DFT results

crystal  symmetry  functional  computed band gap E$_{g}$ [eV]
GeBi2Sb2S7  P3m1  rev-vdW-DF2  0.5
SiSSe  I212121  HSE06@PBE  3.5